First-principles data

According to HSE06, electrons in the conduction band of huntite-type Al3B4DyO12 has a thermoelectric power (TEP) at 600 K with doping of 1e+18 per cubic centimetre of -748 μV K⁻¹, a thermoelectric power (TEP) at 600 K with doping of 1e+19 per cubic centimetre of -549 μV K⁻¹, a thermoelectric power (TEP) at 600 K with doping of 1e+20 per cubic centimetre of -351 μV K⁻¹ and a thermoelectric power (TEP) at 600 K with doping of 1e+21 per cubic centimetre of -155 μV K⁻¹.
According to HSE06 + spin-orbit coupling, free holes in MgS2Zn (space group P-4m2) has a thermoelectric power (TEP) at 600 K with doping of 1e+18 per cubic centimetre of 730 μV K⁻¹, a thermoelectric power (TEP) at 600 K with doping of 1e+19 per cubic centimetre of 532 μV K⁻¹, a thermoelectric power (TEP) at 600 K with doping of 1e+20 per cubic centimetre of 336 μV K⁻¹ and a thermoelectric power (TEP) at 600 K with doping of 1e+21 per cubic centimetre of 157 μV K⁻¹.
According to HSE06 + spin-orbit coupling, electrons in CuGa5S8 (space group P-42m) has a thermoelectric power (TEP) at 600 K with doping of 1e+18 per cubic centimetre of -410 μV K⁻¹, a thermoelectric power (TEP) at 600 K with doping of 1e+19 per cubic centimetre of -223 μV K⁻¹ and a thermoelectric power (TEP) at 600 K with doping of 1e+20 per cubic centimetre of -110 μV K⁻¹.
At the HSE06 + spin-orbit coupling level, electrons in the conduction band of F6Mg2Zn (space group Pnnm) shows a thermoelectric power (TEP) at 600 K with doping of 1e+18 per cubic centimetre of -506 μV K⁻¹, a thermoelectric power (TEP) at 600 K with doping of 1e+19 per cubic centimetre of -310 μV K⁻¹ and a thermoelectric power (TEP) at 600 K with doping of 1e+20 per cubic centimetre of -133 μV K⁻¹.
According to r2SCAN + spin-orbit coupling, free holes in CdC4N2H4Cl2 (space group C2/m) has a thermoelectric power (TEP) at 600 K with doping of 1e+18 per cubic centimetre of 747 μV K⁻¹, a thermoelectric power (TEP) at 600 K with doping of 1e+19 per cubic centimetre of 549 μV K⁻¹, a thermoelectric power (TEP) at 600 K with doping of 1e+20 per cubic centimetre of 353 μV K⁻¹ and a thermoelectric power (TEP) at 600 K with doping of 1e+21 per cubic centimetre of 174 μV K⁻¹.
At the r2SCAN + spin-orbit coupling level, electrons in the conduction band of CaFe2O4-type O4SrY2 shows a thermoelectric power (TEP) at 600 K with doping of 1e+18 per cubic centimetre of -565 μV K⁻¹, a thermoelectric power (TEP) at 600 K with doping of 1e+19 per cubic centimetre of -368 μV K⁻¹, a thermoelectric power (TEP) at 600 K with doping of 1e+20 per cubic centimetre of -182 μV K⁻¹ and a thermoelectric power (TEP) at 600 K with doping of 1e+21 per cubic centimetre of -47 μV K⁻¹.
According to HSE06 + spin-orbit coupling, electrons in the conduction band of CdMgS4Zn2 (space group I-42m) has a thermoelectric power (TEP) at 600 K with doping of 1e+18 per cubic centimetre of -388 μV K⁻¹, a thermoelectric power (TEP) at 600 K with doping of 1e+19 per cubic centimetre of -200 μV K⁻¹ and a thermoelectric power (TEP) at 600 K with doping of 1e+20 per cubic centimetre of -64 μV K⁻¹.
At the r2SCAN + spin-orbit coupling level, electrons in CaAlSiH (space group P3m1) (remark: The undoped crystal's own electrons and holes change the coefficient by 10 μV/K or more up to 10¹⁸ per cm³ at 600 K and up to 10¹⁹ at 900 K, and the second set's often at heavier doping and lower temperature too. Those values hang on the gap, and on giving electrons and holes the same relaxation time. r2SCAN usually makes a gap too narrow. HSE06 gives these bands a gap of 0.89 eV) shows a thermoelectric power (TEP) at 600 K with doping of 1e+18 per cubic centimetre of -605 μV K⁻¹, a thermoelectric power (TEP) at 600 K with doping of 1e+19 per cubic centimetre of -420 μV K⁻¹, a thermoelectric power (TEP) at 600 K with doping of 1e+20 per cubic centimetre of -226 μV K⁻¹ and a thermoelectric power (TEP) at 600 K with doping of 1e+21 per cubic centimetre of -68 μV K⁻¹.
At the HSE06 + spin-orbit coupling level, electrons in Ba4O3F2 (space group C2/m) shows a thermoelectric power (TEP) at 600 K with doping of 1e+18 per cubic centimetre of -588 μV K⁻¹, a thermoelectric power (TEP) at 600 K with doping of 1e+19 per cubic centimetre of -392 μV K⁻¹, a thermoelectric power (TEP) at 600 K with doping of 1e+20 per cubic centimetre of -210 μV K⁻¹ and a thermoelectric power (TEP) at 600 K with doping of 1e+21 per cubic centimetre of -53 μV K⁻¹.
According to r2SCAN + spin-orbit coupling, electrons in the conduction band of double perovskite La2O6TiZn has a thermoelectric power (TEP) at 600 K with doping of 1e+18 per cubic centimetre of -798 μV K⁻¹, a thermoelectric power (TEP) at 600 K with doping of 1e+19 per cubic centimetre of -599 μV K⁻¹, a thermoelectric power (TEP) at 600 K with doping of 1e+20 per cubic centimetre of -401 μV K⁻¹ and a thermoelectric power (TEP) at 600 K with doping of 1e+21 per cubic centimetre of -208 μV K⁻¹.
At the r2SCAN + spin-orbit coupling level, free holes in wurtz-stannite CdGeLi2O4 shows a thermoelectric power (TEP) at 600 K with doping of 1e+18 per cubic centimetre of 824 μV K⁻¹, a thermoelectric power (TEP) at 600 K with doping of 1e+19 per cubic centimetre of 626 μV K⁻¹, a thermoelectric power (TEP) at 600 K with doping of 1e+20 per cubic centimetre of 428 μV K⁻¹ and a thermoelectric power (TEP) at 600 K with doping of 1e+21 per cubic centimetre of 233 μV K⁻¹.
At the r2SCAN + spin-orbit coupling level, electrons in the conduction band of Bi2In2Se5 (space group P-3m1) (remark: The undoped crystal's own electrons and holes change the coefficient by 10 μV/K or more up to 10²¹ per cm³ at 300 K, up to 10²¹ at 600 K and up to 10²¹ at 900 K, and the second set's often at heavier doping and lower temperature too. Those values, of which some even have their sign reversed, hang on the overlap, and on giving electrons and holes the same relaxation time. r2SCAN can close a real gap. HSE06 gives these bands no gap) shows a thermoelectric power (TEP) at 600 K with doping of 1e+18 per cubic centimetre of 3 μV K⁻¹, a thermoelectric power (TEP) at 600 K with doping of 1e+19 per cubic centimetre of 3 μV K⁻¹, a thermoelectric power (TEP) at 600 K with doping of 1e+20 per cubic centimetre of -2 μV K⁻¹ and a thermoelectric power (TEP) at 600 K with doping of 1e+21 per cubic centimetre of -40 μV K⁻¹.
At the r2SCAN + spin-orbit coupling level, electrons in the conduction band of Cd2HgMgSe4 (space group I-42m) shows a thermoelectric power (TEP) at 600 K with doping of 1e+18 per cubic centimetre of -317 μV K⁻¹, a thermoelectric power (TEP) at 600 K with doping of 1e+19 per cubic centimetre of -142 μV K⁻¹ and a thermoelectric power (TEP) at 600 K with doping of 1e+20 per cubic centimetre of -46 μV K⁻¹.
According to r2SCAN + spin-orbit coupling, free holes in BiLiYb (space group Pnma) (remark: The undoped crystal's own electrons and holes change the coefficient by 10 μV/K or more up to 10²¹ per cm³ at 300 K, up to 10²¹ at 600 K and up to 10²¹ at 900 K, and the second set's often at heavier doping and lower temperature too. Those values, of which some even have their sign reversed, hang on the overlap, and on giving electrons and holes the same relaxation time. r2SCAN can close a real gap; The holes are so heavy that they may hop rather than move in bands, which the calculation assumes) has a thermoelectric power (TEP) at 600 K with doping of 1e+18 per cubic centimetre of -75 μV K⁻¹, a thermoelectric power (TEP) at 600 K with doping of 1e+19 per cubic centimetre of -75 μV K⁻¹, a thermoelectric power (TEP) at 600 K with doping of 1e+20 per cubic centimetre of -76 μV K⁻¹ and a thermoelectric power (TEP) at 600 K with doping of 1e+21 per cubic centimetre of -84 μV K⁻¹.
According to HSE06 + spin-orbit coupling, free holes in AgAuBaSiTe4 (space group C2) has a thermoelectric power (TEP) at 600 K with doping of 1e+18 per cubic centimetre of 370 μV K⁻¹, a thermoelectric power (TEP) at 600 K with doping of 1e+19 per cubic centimetre of 283 μV K⁻¹ and a thermoelectric power (TEP) at 600 K with doping of 1e+20 per cubic centimetre of 108 μV K⁻¹.
At the r2SCAN + spin-orbit coupling level, free holes in ABW-type AlCsO4Si shows a thermoelectric power (TEP) at 600 K with doping of 1e+18 per cubic centimetre of 803 μV K⁻¹, a thermoelectric power (TEP) at 600 K with doping of 1e+19 per cubic centimetre of 605 μV K⁻¹, a thermoelectric power (TEP) at 600 K with doping of 1e+20 per cubic centimetre of 407 μV K⁻¹ and a thermoelectric power (TEP) at 600 K with doping of 1e+21 per cubic centimetre of 209 μV K⁻¹.
According to HSE06 + spin-orbit coupling, free holes in GeP2S6 (space group R3) has a thermoelectric power (TEP) at 600 K with doping of 1e+18 per cubic centimetre of 798 μV K⁻¹, a thermoelectric power (TEP) at 600 K with doping of 1e+19 per cubic centimetre of 599 μV K⁻¹, a thermoelectric power (TEP) at 600 K with doping of 1e+20 per cubic centimetre of 401 μV K⁻¹ and a thermoelectric power (TEP) at 600 K with doping of 1e+21 per cubic centimetre of 201 μV K⁻¹.
At the HSE06 + spin-orbit coupling level, electrons in the conduction band of BiKP2S6 (space group P21) shows a thermoelectric power (TEP) at 600 K with doping of 1e+18 per cubic centimetre of -696 μV K⁻¹, a thermoelectric power (TEP) at 600 K with doping of 1e+19 per cubic centimetre of -497 μV K⁻¹, a thermoelectric power (TEP) at 600 K with doping of 1e+20 per cubic centimetre of -298 μV K⁻¹ and a thermoelectric power (TEP) at 600 K with doping of 1e+21 per cubic centimetre of -94 μV K⁻¹.
According to HSE06 + spin-orbit coupling, electrons in the conduction band of S2Se2SiSr2 (space group P21/m) has a thermoelectric power (TEP) at 600 K with doping of 1e+18 per cubic centimetre of -570 μV K⁻¹, a thermoelectric power (TEP) at 600 K with doping of 1e+19 per cubic centimetre of -373 μV K⁻¹, a thermoelectric power (TEP) at 600 K with doping of 1e+20 per cubic centimetre of -190 μV K⁻¹ and a thermoelectric power (TEP) at 600 K with doping of 1e+21 per cubic centimetre of -72 μV K⁻¹.
According to HSE06 + spin-orbit coupling, electrons in the conduction band of AsO4Tl3 (space group P63) has a thermoelectric power (TEP) at 600 K with doping of 1e+18 per cubic centimetre of -639 μV K⁻¹, a thermoelectric power (TEP) at 600 K with doping of 1e+19 per cubic centimetre of -444 μV K⁻¹, a thermoelectric power (TEP) at 600 K with doping of 1e+20 per cubic centimetre of -267 μV K⁻¹ and a thermoelectric power (TEP) at 600 K with doping of 1e+21 per cubic centimetre of -108 μV K⁻¹.
At the HSE06 + spin-orbit coupling level, holes in BaPt2S4 (space group P21/m) shows a thermoelectric power (TEP) at 600 K with doping of 1e+18 per cubic centimetre of 731 μV K⁻¹, a thermoelectric power (TEP) at 600 K with doping of 1e+19 per cubic centimetre of 532 μV K⁻¹, a thermoelectric power (TEP) at 600 K with doping of 1e+20 per cubic centimetre of 334 μV K⁻¹ and a thermoelectric power (TEP) at 600 K with doping of 1e+21 per cubic centimetre of 139 μV K⁻¹.
At the r2SCAN + spin-orbit coupling level, electrons in the conduction band of H6IrLi3 (space group Pnma) shows a thermoelectric power (TEP) at 600 K with doping of 1e+18 per cubic centimetre of -567 μV K⁻¹, a thermoelectric power (TEP) at 600 K with doping of 1e+19 per cubic centimetre of -369 μV K⁻¹, a thermoelectric power (TEP) at 600 K with doping of 1e+20 per cubic centimetre of -182 μV K⁻¹ and a thermoelectric power (TEP) at 600 K with doping of 1e+21 per cubic centimetre of -55 μV K⁻¹.
According to HSE06 + spin-orbit coupling, electrons in the conduction band of Br6Cs2Po (space group Fm-3m) has a thermoelectric power (TEP) at 600 K with doping of 1e+18 per cubic centimetre of -678 μV K⁻¹, a thermoelectric power (TEP) at 600 K with doping of 1e+19 per cubic centimetre of -481 μV K⁻¹, a thermoelectric power (TEP) at 600 K with doping of 1e+20 per cubic centimetre of -287 μV K⁻¹ and a thermoelectric power (TEP) at 600 K with doping of 1e+21 per cubic centimetre of -101 μV K⁻¹.
According to r2SCAN + spin-orbit coupling, electrons in ErBi (space group Fm-3m) (remark: The undoped crystal's own electrons and holes change the coefficient by 10 μV/K or more up to 10²¹ per cm³ at 300 K, up to 10²¹ at 600 K and up to 10²¹ at 900 K, and the second set's often at heavier doping and lower temperature too. Those values hang on the overlap, and on giving electrons and holes the same relaxation time. r2SCAN can close a real gap. In the DFT code and without spin-orbit coupling, HSE06 gives these bands no gap) has a thermoelectric power (TEP) at 600 K with doping of 1e+18 per cubic centimetre of -12 μV K⁻¹, a thermoelectric power (TEP) at 600 K with doping of 1e+19 per cubic centimetre of -12 μV K⁻¹, a thermoelectric power (TEP) at 600 K with doping of 1e+20 per cubic centimetre of -13 μV K⁻¹ and a thermoelectric power (TEP) at 600 K with doping of 1e+21 per cubic centimetre of -17 μV K⁻¹.
According to HSE06 + spin-orbit coupling, free holes in Be2F8K2Sr (space group R-3m) (remark: The holes are so heavy that they may hop rather than move in bands, which the calculation assumes) has a thermoelectric power (TEP) at 600 K with doping of 1e+18 per cubic centimetre of 874 μV K⁻¹, a thermoelectric power (TEP) at 600 K with doping of 1e+19 per cubic centimetre of 676 μV K⁻¹, a thermoelectric power (TEP) at 600 K with doping of 1e+20 per cubic centimetre of 478 μV K⁻¹ and a thermoelectric power (TEP) at 600 K with doping of 1e+21 per cubic centimetre of 281 μV K⁻¹.
According to HSE06 + spin-orbit coupling, free holes in hexagonal Al2O4Sr (space group P63) has a thermoelectric power (TEP) at 600 K with doping of 1e+18 per cubic centimetre of 740 μV K⁻¹, a thermoelectric power (TEP) at 600 K with doping of 1e+19 per cubic centimetre of 542 μV K⁻¹, a thermoelectric power (TEP) at 600 K with doping of 1e+20 per cubic centimetre of 344 μV K⁻¹ and a thermoelectric power (TEP) at 600 K with doping of 1e+21 per cubic centimetre of 152 μV K⁻¹.
At the r2SCAN + spin-orbit coupling level, electrons in the conduction band of alpha-O8V2Zn3 shows a thermoelectric power (TEP) at 600 K with doping of 1e+18 per cubic centimetre of -803 μV K⁻¹, a thermoelectric power (TEP) at 600 K with doping of 1e+19 per cubic centimetre of -605 μV K⁻¹, a thermoelectric power (TEP) at 600 K with doping of 1e+20 per cubic centimetre of -406 μV K⁻¹ and a thermoelectric power (TEP) at 600 K with doping of 1e+21 per cubic centimetre of -210 μV K⁻¹.
According to HSE06 + spin-orbit coupling, free holes in GeLi (space group I41/a) has a thermoelectric power (TEP) at 600 K with doping of 1e+18 per cubic centimetre of -6 μV K⁻¹, a thermoelectric power (TEP) at 600 K with doping of 1e+19 per cubic centimetre of -3 μV K⁻¹, a thermoelectric power (TEP) at 600 K with doping of 1e+20 per cubic centimetre of 23 μV K⁻¹ and a thermoelectric power (TEP) at 600 K with doping of 1e+21 per cubic centimetre of 48 μV K⁻¹.
At the HSE06 + spin-orbit coupling level, electrons in the conduction band of O15P4SiY2 (space group P21212) shows a thermoelectric power (TEP) at 600 K with doping of 1e+18 per cubic centimetre of -504 μV K⁻¹, a thermoelectric power (TEP) at 600 K with doping of 1e+19 per cubic centimetre of -308 μV K⁻¹ and a thermoelectric power (TEP) at 600 K with doping of 1e+20 per cubic centimetre of -132 μV K⁻¹.
According to HSE06 + spin-orbit coupling, electrons in the conduction band of CaLaNO (space group P4/mmm) has a thermoelectric power (TEP) at 600 K with doping of 1e+18 per cubic centimetre of -492 μV K⁻¹, a thermoelectric power (TEP) at 600 K with doping of 1e+19 per cubic centimetre of -297 μV K⁻¹ and a thermoelectric power (TEP) at 600 K with doping of 1e+20 per cubic centimetre of -128 μV K⁻¹.
According to r2SCAN + spin-orbit coupling, free holes in BeS2Zn (space group P-4m2) has a thermoelectric power (TEP) at 600 K with doping of 1e+18 per cubic centimetre of 636 μV K⁻¹, a thermoelectric power (TEP) at 600 K with doping of 1e+19 per cubic centimetre of 438 μV K⁻¹, a thermoelectric power (TEP) at 600 K with doping of 1e+20 per cubic centimetre of 248 μV K⁻¹ and a thermoelectric power (TEP) at 600 K with doping of 1e+21 per cubic centimetre of 106 μV K⁻¹.
At the r2SCAN + spin-orbit coupling level, free holes in Cu2HgS2Se2Si (space group Fmm2) (remark: The undoped crystal's own electrons and holes change the coefficient by 10 μV/K or more up to 10¹⁸ per cm³ at 600 K and up to 10¹⁹ at 900 K, and the second set's often at heavier doping and lower temperature too. Those values, of which some even have their sign reversed, hang on the gap, and on giving electrons and holes the same relaxation time. r2SCAN usually makes a gap too narrow. HSE06 gives these bands a gap of 1.30 eV) shows a thermoelectric power (TEP) at 600 K with doping of 1e+18 per cubic centimetre of 473 μV K⁻¹, a thermoelectric power (TEP) at 600 K with doping of 1e+19 per cubic centimetre of 543 μV K⁻¹, a thermoelectric power (TEP) at 600 K with doping of 1e+20 per cubic centimetre of 353 μV K⁻¹ and a thermoelectric power (TEP) at 600 K with doping of 1e+21 per cubic centimetre of 178 μV K⁻¹.